Calculations on CCO* → CO* + C* on O-precovered Mo(321) (18.9 O/nm²) (cell cross-section 1.11 nm^2) with RPBE//rev-vdW-DF2 (remark: the layer has a lower arrangement that the search missed; the surface itself rearranges; counts from the reactant's rearranged layer; may include a further rebuilding of the surface) yield a ΔEa,app (covered − clean), with gas-phase reference states of 4.66 eV. Calculations on ClF3 on the chlorinated monoclinic HfO2 (-111) surface (Cl: 2.3 terminal, 6.9 bridging per nm²) (associative (non-dissociative) adsorption at 0.76 nm⁻²) with r2SCAN+rVV10 (remark: partly dissociated, with a bond stretched by over 18%; at best metastable, as a reacted form is lower in r2SCAN+rVV10) yield a shortest adsorbate Cl–surface Cl bond length of 2.43 angstrom, a shortest F_ads–Hf_surf bond distance of 2.12 angstrom and a maximum change in Cl–F bond length upon adsorption of 0.392 angstrom. With r2SCAN, we obtain for Ar migration by the interstitial mechanism in cubic Sc2O3 [Ia-3] (path: the lowest for long-range travel, charge 0) (remark: not checked against measurements) a lowest eigenvalue of the saddle-point elastic dipole tensor relative to the orientation-averaged ground state (positive for lattice expansion) of -9.4 eV, an intermediate principal component of the activation elastic dipole, saddle point minus orientation-averaged ground state (positive if it expands the crystal) of 4.4 eV and a maximum eigenvalue of the elastic dipole difference P_saddle − ⟨Pgs⟩, with ⟨ ⟩ the average over orientations (positive = expansive) of 9.5 eV. Calculations on a nitrogen–vacancy defect pair (N_O–v_O) in alpha-alumina (spin state with total moment 0 μB for defect charge +3 and 1 μB for defect charge +2, metastable form of the defect at charge +2) with HSE06 (remark: it has rearranged away from the named sites) yield a configuration-coordinate difference ΔQ between the q = +3 and q = +2 equilibrium geometries of 6.13 amu^½ Å and a largest shift in atomic position between the relaxed +3 and +2 charge states of 1.34 angstrom. Calculations on the reaction GaCl3(g) → GaCl2* + Cl* (dissociative adsorption; GaCl2 goes to the Sb atom and Cl to the In atom) at two bonded surface atoms (bare In and bare Sb) on clean InSb(110) (1.80 nm² cell) with r2SCAN+rVV10 yield a zero-point energy correction to the activation energy from the adsorbed state of -0.01 eV, a change in the transition-state energy on including ZPE, versus separated reactants of 0.00 eV, a zero-point correction to E_ads before reaction of 0.01 eV and a change in the product's energy relative to the separated reactants on including ZPE of 0.00 eV. Calculations on a silicon–titanium defect pair (Si_C–Ti_Si) in 4H-silicon carbide (4H polytype, charge +1, spin 1/2, on the quasi-cubic site of C and the quasi-cubic site of Si, about C3v symmetry, nucleus: Si with 3 Si at 2.19 to 2.20 Å and 1 Ti at 2.49 Å, part of the defect and with the most spin) with DD-PBE0 on HSE06 geometries (remark: the isotropic part lacks core polarization) yield a Si-29 contact hyperfine constant of -119 MHz and an anisotropic part b of the silicon-29 hyperfine interaction (where A∥ = a + 2b) of -49.8 MHz. Calculations on the surface reaction Hf(NH3)Cl4_ads → HfCl4_ads + NH3_ads at the Hf/N-terminated (100) surface of HfN with rev-vdW-DF2 (remark: this method missed its lab check; no saddle was found on the path) yield a barrier along the proposed path, relative to the adsorbed reactant of 1.15 eV. With RPBE, we obtain for 6-atom Mn nucleus on a Rh(111) substrate (lowest-energy geometry found, no chemical reaction with the support) (remark: the same calculation in r2SCAN+rVV10 missed its lab check) an island binding energy per atom with respect to well-separated adatoms (> 0 if bound) of 0.21 eV, an adatom detachment energy (one atom, final state an isolated adatom) of 0.31 eV, an average energy per atom needed to remove all atoms of the cluster from the surface to vacuum as free atoms of 3.27 eV, a fragmentation energy into adsorbed clusters of 4 and 2 atoms of 0.51 eV and a fragmentation energy into adsorbed clusters of 3 and 3 atoms of 0.42 eV. Calculations on a boron vacancy defect in hexagonal boron nitride (at the measured lattice, charge 0, spin 1/2, about C2v symmetry, nucleus: B with 3 N at 1.40 to 1.45 Å, 1.4 Å from the atom with the most spin, mean of 2 alike) with PBEsol on HSE06 geometries (remark: may be spin-contaminated) yield an isotropic component of the boron-11 hyperfine interaction of -5.29 MHz, an axial part b of the boron-11 hyperfine tensor (where A∥ = a + 2b) of 5.95 MHz, a boron-11 quadrupole coupling constant (QCC) of 3.21 MHz and a net unpaired spin inside the atomic Voronoi polyhedron of 0.009 electrons. Calculations on an O atom (neighbours Ga at 1.92 Å (which has 4 O), In at 2.14 Å (4 O), In at 2.17 Å (6 O); 1.97 Å from the defect) at an O vacancy with one H 3.7 Å away (charge 0; as H on metal; the missing O was bonded to 1 In and 2 Ga; the metals nearest to the vacant site are In at 1.7 Å, Ga at 1.8 Å, In at 2.7 Å, Ga at 2.8 Å and Ga at 3.2 Å) in a-InGaZnO (In:Ga:Zn = 1:2:1) with HSE06 on r2SCAN geometries (remark: a learned potential made the glass; it may ionize in a larger cell; this form is never the stable one in HSE06) yield a local s spin magnetization inside the PAW sphere of 0.009 electrons and a p-projected spin density integrated over the atomic PAW sphere of 0.081 electrons. With PBEsol on HSE06 geometries, we obtain for Al on Ga's site next to Ca on Ga's site in beta-Ga2O3 [C2/m] (charge +1, spin 1, on the Ga site with 6 O at a mean 2.00 Å and the Ga site with 6 O at a mean 2.00 Å, about C1 symmetry, nucleus: Ca with 6 O at 2.12 to 2.31 Å, part of the defect, 2.31 Å from the atom with the most spin) (remark: the sign means little, as η is near 1) a ⁴³Ca nuclear quadrupole coupling constant of 3.53 MHz. Calculations on the reaction Rh(CH2CHCH2)(CO)2* → Rh(CH2CHCH)(CO)2* + H* on Si-terminated MnP-type RhSi(011) (axes b < a < c) precovered with 12.6 Si per nm² (1.58 nm² cell) with rev-vdW-DF2 (remark: this method missed its lab check on clean surfaces' barriers; the surface itself rearranges; the search may have missed a lower arrangement of the layer) yield an energy of the activated complex relative to the reactant in the gas phase of -0.69 eV. Calculations on a nitrogen–silicon defect pair (N_O–Si_La) in hexagonal lanthanum oxide (charge -1, spin 1/2, on the O site with 4 La at a mean 2.39 Å, about C1 symmetry, nucleus: La with 7 O at 2.41 to 2.94 Å, with the most spin) with PBEsol on HSE06 geometries (remark: this charge is never the stable one; the cell is far too small for this state; the isotropic part lacks core polarization) yield a ¹³⁹La isotropic hyperfine coupling constant of 37.8 MHz and a lanthanum-139 axial hyperfine parameter b (with A∥ = a + 2b) of 10.6 MHz. Calculations on P substituting for Cu at the Σ5 (310)[001] symmetric tilt grain boundary in θ-CuAl2 (solute coverage 2.2 atoms/nm²) with r2SCAN + Landauer transport (remark: this method missed its lab check on pure metals' clean boundaries; may include another fault beside the boundary; may not be converged) yield a solute contribution to the specific grain boundary resistance of 0.224 fΩ m², a resistance-area product of 0.727 fΩ m², a mean electron reflectance of 40.2 % and an areal Landauer conductance of 0.5528 ×10¹⁵ S/m². With HSE06 on r2SCAN geometries, we obtain for an O atom (of a hydroxyl; neighbours In at 2.14 Å (which has 6 O), In at 2.21 Å (5 O); H at 0.985 Å; 0.99 Å from the defect) at interstitial H (charge -1; as a hydroxyl; nearest metals In at 2.6 Å, In at 2.7 Å, In at 2.7 Å, In at 3.0 Å and In at 3.1 Å) in amorphous In-Ga-Zn oxide (In:Ga:Zn = 4:1:1) (remark: such values missed their lab check; a learned potential made the glass; it may ionize in a larger cell; metals trap two of the electrons, and in HSE06 such forms are almost never as stable as charge +1) a ¹⁷O quadrupolar coupling constant C_Q of -4.87 MHz and a quadrupole asymmetry parameter η of 0.76. With rev-vdW-DF2, we obtain for the band of the antisymmetric Si-N stretch of NH bonded to two Si (one mode per cell) at the reacting site after the step Ru(dmbd)(CO)3 → Ru(dmbd)(CO)2* + CO (dmbd = 2,3-dimethylbutadiene) on β-Si3N4(0001) with surface densities of 6.0 nm⁻² for NH2 and 6.0 nm⁻² for NH (supercell cross-section 1.5 nm²) (remark: such values missed their lab check in r2SCAN+rVV10; the product may have lower forms) a harm. freq. of 906 cm^-1. With RPBE//rev-vdW-DF2, we obtain for SiH4 adsorbed on Si-terminated C54-TiSi2(111) precovered with 6.6 I per nm² (1.36 nm² cell) (remark: the same calculation in rev-vdW-DF2 missed its lab check on clean surfaces; the surface itself rearranges; an adsorbed state may be short-lived) an adsorbate binding energy (negative = attractive) of 0.12 eV. Calculations on an O atom (bonded to 1 W at 1.81 Å, 1 Ga at 1.91 Å and 1 In at 2.34 Å; bonded to the added W; 6.3 Å into the amorphous InGaZnO4 from the other interface) at W on Ga's site with added H (charge +4; 6.8 Å into the amorphous InGaZnO4 from the interface) in a stack of amorphous SiO2/amorphous InGaZnO4 heterostructure with HSE06 (remark: one small model of the interface; includes a wider rearrangement of the stack; an unsure alignment) yield an O IAO charge (ground state) of -0.67 e. With HSE06 on r2SCAN geometries, we obtain for Zn2SnO4 (P4122) with 12.5% of the Zn sites occupied by Al (3.1×10²¹ cm⁻³) (neutral dopants periodically arranged on sites with 6-fold oxygen coordination, undoped lattice constants from r2SCAN, SOC omitted) (remark: not checked against measurements) a host-core-aligned shift of the conduction band minimum (CBM) with doping of -0.430 eV, an unfolded spectral weight of the conduction band minimum of 99 % and an aluminum character of the conduction band edge of 2.1 %. With r2SCAN+rVV10//rev-vdW-DF2, we obtain for the reaction RuO4* → RuO3* + O* on Ru(10-15) precovered with 14.8 H per nm² (1.35 nm² cell) (remark: the same calculation in rev-vdW-DF2 missed its lab check on clean surfaces' barriers; the layer has a lower arrangement that the search missed; further bonds break past the saddle) an energy of the activated complex relative to the reactant in the gas phase of -4.98 eV and a ΔEa,app (covered − clean), with gas-phase reference states of 2.27 eV. Calculations on the reaction PH2C(CH3)3(g) → PHC(CH3)3* + H* (dissociative adsorption; PHC(CH3)3 goes to the Al atom and H to the As atom) at two bonded surface atoms (bare Al and bare As) on clean AlAs(110) surface (slab area 1.36 nm² per cell) with r2SCAN+rVV10 (remark: its k-points omit Γ, so the gap may be too wide) yield a position of the slab's highest filled level on the vacuum scale prior to the reaction step of -5.82 eV and an energy of the slab's lowest unoccupied state relative to the vacuum level before reaction of -3.97 eV. With ωB97M-V/C-PCM//B3LYP-D4 with no outer waters and a literature proton hydration energy, we obtain for the reaction [Cd(C2H3O2)(H2O)6]⁺ ⇌ [Cd(C2H3O2)(OH)(H2O)3] + 2 H2O + H⁺ in aqueous solution (ligand, in any protonation state: acetate) (remark: the same calculation in ωB97M-V/SMD missed its lab check) a negative base-10 logarithm of the acid dissociation constant at 25 °C of 8.1. With RPBE on rescaled r2SCAN geometries, we obtain for brittle cleavage along a (10-10) sheet of Si solutes occupying N lattice sites in tantalum nitride [#187] (WC-type structure, 2.95 Si per nm² or 1 per 4 primitive surface cells, neutral cell, cleaved between planes 1.70 Å apart, N-terminated on one side and Ta-terminated on the other) (remark: not checked against measurements; may be of another magnetic state; the guest affects this cut only indirectly) a change in rigid work of separation per Si atom relative to the pure crystal of -1.38 eV, a peak cohesive stress in unrelaxed cleavage, approximated by the stress at r2SCAN's peak-stress opening of 47.6 GPa and a relative change in cohesive strength vs. the pure crystal (estimated at the r2SCAN peak-stress separation) of -13.9 %. With optB88-vdW on rev-vdW-DF2 geometries, we obtain for an ordered monolayer of the alcohol C10H5F17O (R-OH → RO* + H*, R = 1H,1H,2H,2H-perfluorodecyl, H* on a surface anion) on uncoated MgO(100) substrate (areal density 3.79 nm⁻², 2-molecule supercell) (remark: this kind of calculation missed its lab check; such changes were mostly too negative; protons moved, so the layer isn't quite the equation's product) a work function shift relative to the uncoated surface, from the vacuum potential step in the absence of band bending of 1.21 eV. With binary-encounter-Bethe (BEB) theory on G0W0 levels//ωB97X-D3(BJ), we obtain for gaseous SiCl2(PMe3) (name: dichloro(trimethylphosphine)silicon) (remark: not checked against measurements) an electron-impact total ionization cross section (TICS) at 8 eV of 0.0235 Å², an electron-impact total ionization cross section (TICS) at 10 eV of 0.686 Å², an electron-impact total ionization cross section (TICS) at 12 eV of 1.87 Å², an electron-impact total ionization cross section (TICS) at 15 eV of 4.87 Å², an electron-impact total ionization cross section (TICS) at 20 eV of 10.6 Å² and an electron-impact total ionization cross section (TICS) at 30 eV of 18.3 Å². With CCSD(T) with measured sublimation enthalpies, we obtain for the reaction 1/4 [Al(CH3)2Cl]2(g) + 1/4 [CuCl]4(g) → Cu(s) + 1/2 AlCl3(g) + CH3(g) a ΔH_rxn(298 K) of 1.28 eV. With PBEsol on HSE06 geometries, we obtain for a beryllium–calcium defect pair (Be_Al–Ca_Al) in aluminum nitride (charge -1, spin 1/2, about C1 symmetry, nucleus: Ca with 5 N at 2.18 to 2.92 Å, part of the defect, 2.21 Å from the atom with the most spin) (remark: the isotropic part lacks core polarization) an isotropic hyperfine coupling constant a_iso of ⁴³Ca of -5.26 MHz and an anisotropic ⁴³Ca hyperfine constant b (A∥ = a + 2b) of -7.93 MHz. With rev-vdW-DF2, we obtain for SiFI3(a) → SiFI2(a) + I(a) on the Si-terminated (110) face of Mo5Si3 (remark: this method missed its lab check) a forward activation barrier from the adsorbed reactant of 0.16 eV and an energy of the activated complex relative to the reactant in the gas phase of -0.64 eV. With r2SCAN on HSE06 geometries, we obtain for an interstitial chromium atom in zinc-blende Si0.5Ge0.5 (an ordered alloy, charge +1, spin 5/2, about Td symmetry, nucleus: Ge with 4 Si at 2.40 to 2.46 Å and 1 Cr at 2.82 Å, 2.82 Å from the atom with the most spin, mean of 6 alike) a net unpaired spin inside the atomic Voronoi polyhedron of 0.051 electrons. Calculations on an O atom (bonded to 1 In and 3 Ga; to 1 In and 2 Ga without the defect; 3.06 Å from the defect) at an O vacancy (charge +2; the missing O was bonded to 3 Ga; nearest metals Ga at 1.9 Å, Ga at 2.2 Å, Ga at 2.8 Å, Ga at 3.0 Å and Ga at 3.3 Å) in amorphous InGaO_x (In/Ga = 1/5) with r2SCAN (remark: such values missed their lab check; a learned potential made the glass; includes a lasting rearrangement of the glass) yield a ¹⁷O quadrupolar coupling constant C_Q of -2.20 MHz and a quadrupole asymmetry parameter η of 0.77. With LAK on r2SCAN geometries, we obtain for ZnO (P63mc) with As on 1.39% of the Zn sites (5.9×10²⁰ cm⁻³) (periodic array of neutral dopants, at the undoped r2SCAN lattice, site symmetry m, no spin-orbit coupling) (remark: not checked against measurements; another form is close in energy, and other methods may prefer it) an impurity scattering potential for electrons (rms matrix element times cell volume) at q = 0.40 Å⁻¹ and 0.54 eV from the conduction band edge of 140 eV Å³. With HSE06 on r2SCAN geometries, we obtain for a Zn atom (bonded to 4 O at 1.88 to 2.09 Å) in a-InGaZnO (In:Ga:Zn = 5:1:6) (melt-quench model no. 6, without defects) (remark: such values missed their lab check; a learned potential made the glass) a QCC C_Q for Zn-67 of -27.3 MHz.